Calculated properties

r2SCAN+rVV10 predicts that the ligand transfer F* + Ga(CH3)3 → CH3* + GaF(CH3)2, which hands CH3 to a top Si atom (originally bonded to 3 O and 1 F) on α-cristobalite SiO₂(101) with 4.9 × 10¹⁴ F atoms per cm² (1.63 nm² cell) has a C-Si distance at the transition state (a bond that the reaction forms) of 2.17 Å, a Ga-F distance at the transition state (a bond that the reaction forms) of 2.05 Å, a Ga-C distance at the transition state (a bond that the reaction breaks) of 2.18 Å, a F-Si distance at the transition state (a bond that the reaction breaks) of 1.70 Å and a lower bound on the transition state's imaginary frequency of 78 cm-1.